| Crystal | Space group | Case | Functional | Remark | Result |
|---|---|---|---|---|---|
| cubic In4SbP3 | P-43m, no. 215 | +4.5% biaxial strain in the (001) plane, other dimensions held | DFT-PBEsol | - | total energy per atom referenced to zero strain 40.66 meV per atom; mean biaxial stress (tension positive) 4.751 GPa |
| monoclinic In6GaAlN8 | Pm, no. 6 | -1.5% biaxial strain in the (001) plane | DFT-PBE | - | total energy per atom referenced to zero strain 5.640 meV per atom; mean biaxial stress (tension positive) -3.996 GPa |
| trigonal InAlP2 | P3m1, no. 156 | +0.5% biaxial strain in the (0001) plane | GFN1-xTB (tight binding) | - | total energy per atom referenced to zero strain 0.370 meV per atom; mean biaxial stress (tension positive) 0.630 GPa |
| orthorhombic HfZrTiN3 | Imm2, no. 44 | -2% biaxial strain in the (001) plane | PET-OMAD-S (machine-learned potential) | - | total energy per atom referenced to zero strain 13.75 meV per atom; mean biaxial stress (tension positive) -10.55 GPa |
| monoclinic HfWO4 | Pc, no. 7 | +2.25% shear strain between [001] and [010] | PET-OMAD-S (machine-learned potential) | - | total energy per atom referenced to zero strain 1.234 meV per atom; stress in shear 1.266 GPa |
| monoclinic GaAl3O6 | Cm, no. 8 | +2% biaxial strain in the (100) plane, other dimensions held | PET-MAD-S 1.6 (machine-learned potential) | - | total energy per atom referenced to zero strain 10.25 meV per atom; mean biaxial stress (tension positive) 8.218 GPa |
| rhombohedral Pb2ZrSnO6 | R3m, no. 160 | +1.6% biaxial strain in the (0001) plane | DFT (LDA) | doubtful | total energy per atom referenced to zero strain 5.629 meV per atom |
| tetragonal NaTi2CAs | P4mm, no. 99 | -3.6% uniaxial strain along [100], other dimensions held | MACE-MPA-0 (machine-learned potential) | - | total energy per atom referenced to zero strain 8.800 meV per atom; uniaxial stress (tension positive) -3.912 GPa |
| bunsenite (NiO) | - | +1.6% biaxial strain in the (110) plane, other dimensions held | rigid-ion Morse (force field) | not the ground state | total energy per atom referenced to zero strain 6.472 meV per atom; mean biaxial stress (tension positive) 6.765 GPa |
| SnGe2Se3 | C2/m | +1.5% biaxial strain in the (010) plane | DFT-PBE | - | total energy per atom referenced to zero strain 3.178 meV per atom; mean biaxial stress (tension positive) 1.296 GPa |
| trigonal CdZnSSe | P3m1, no. 156 | +2.4% biaxial strain in the (0001) plane | Stillinger-Weber (force field) | - | total energy per atom referenced to zero strain 11.55 meV per atom; mean biaxial stress (tension positive) 3.179 GPa |
| rhombohedral ScInAl2O6 | R3, no. 146 | -1% biaxial strain in the (0001) plane | PET-OMAD-S (machine-learned potential) | - | total energy per atom referenced to zero strain 2.899 meV per atom; mean biaxial stress (tension positive) -4.685 GPa |
| Ba3C | P63/mcm | -1% biaxial strain in the (0001) plane | PET-OMat-S (machine-learned potential) | - | total energy per atom referenced to zero strain 0.887 meV per atom; mean biaxial stress (tension positive) -0.209 GPa |
| PtAgCu2 | P2/m | +1% biaxial strain in the (001) plane | EAM (force field) | - | total energy per atom referenced to zero strain 2.022 meV per atom; mean biaxial stress (tension positive) 2.321 GPa |
| WMoSe2Te2 | P-6m2 | +0.75% uniaxial strain along [1-100] | rVV10 | - | total energy per atom referenced to zero strain 0.551 meV per atom; uniaxial stress (tension positive) 0.975 GPa |
| trigonal FePO4 | - | -1% biaxial strain in the (11-20) plane | PET-OMat-S (machine-learned potential) | not the ground state | total energy per atom referenced to zero strain 0.498 meV per atom; mean biaxial stress (tension positive) -0.550 GPa |
| LiBGeO4 | I-4 | +3% shear strain between [110] and [001] | MACE-MPA-0+D3(BJ) (machine-learned potential) | - | total energy per atom referenced to zero strain 2.050 meV per atom; stress in shear 2.158 GPa |
| rhombohedral Pt3Se4S2 | R3, no. 146 | +2% biaxial strain in the (0001) plane | PBE+D3(BJ) | - | total energy per atom referenced to zero strain 9.568 meV per atom; mean biaxial stress (tension positive) 3.968 GPa |
| rock-salt SnTe | - | +1.5% biaxial strain in the (0001) plane | DFT-PBEsol | - | total energy per atom referenced to zero strain 2.909 meV per atom; mean biaxial stress (tension positive) 1.000 GPa |
| chalcopyrite CdGeAs2 | - | +0.75% biaxial strain in the (001) plane | MACE-MPA-0 (machine-learned potential) | - | total energy per atom referenced to zero strain 0.577 meV per atom; mean biaxial stress (tension positive) 0.469 GPa |
| orthorhombic tridymite (SiO2) | C222_1, no. 20 | +2.25% shear strain between [001] and [010] | DFT-PBE | - | total energy per atom referenced to zero strain 0.856 meV per atom; stress in shear 0.770 GPa |
| C2Si | P3m1 | -3.6% biaxial strain in the (0001) plane | non-SCC DFTB (tight binding) | - | total energy per atom referenced to zero strain 50.34 meV per atom; mean biaxial stress (tension positive) -25.90 GPa |
| rhombohedral Cd6Se5Te | R3, no. 146 | -1% uniaxial strain along [0001] | DFT (LDA) | - | total energy per atom referenced to zero strain 0.613 meV per atom; uniaxial stress (tension positive) -0.615 GPa |
| TaIrS4 | Pmn21 | +1.6% biaxial strain in the (001) plane | PET-MAD-S 1.6+D3(BJ) (machine-learned potential) | - | total energy per atom referenced to zero strain 6.328 meV per atom; mean biaxial stress (tension positive) 3.242 GPa |